{"formula": "TeSe", "sg": "C2", "case": "(100) surface, 16.5 Å film", "xc": "DFT (PBE)", "calculated band gap [eV]": 0.61, "experimental value": "bulk Se0.5Te0.5 (alloy, P3121): optical gap = 0.75 eV (approximate, nominal composition, optical absorption)"}